r2SCAN gives hexagonal La-Pd-Pt-Pb compound La3PdPt2Pb3 in P-62m, hexagonal a mean Bader charge (La) of 1.52 e, a mean Bader charge (Pd) of -0.77 e, a mean Bader charge (Pt) of -1.51 e and a mean Bader charge (Pb) of -0.26 e.
r2SCAN gives Bi3O4Br in Pnna a mean Bader charge (Bi) of 1.89 e, a mean Bader charge (O) of -1.24 e and a mean Bader charge (Br) of -0.74 e.